Calculations on Pb1 S1 Se2 Sn3 Te1 (I4/mmm, No. 139) with PET-MAD-S 1.6 (machine-learned potential) (remark: doubtful: the cell and its end members may not have kept one structure) yield a mixing energy relative to Sn4SSe2Te and Pb4SSe2Te in the P4/mmm structure of 0.769 meV atom⁻¹.